Computed values

compound, symmetry, method, result
RuNiGe₂, Pmn2₁, r²SCAN, formation energy -0.30 eV/atom
GdMoO₄Cl, C2/m, PBE+U, net magnetization 1.00 μ_B/atom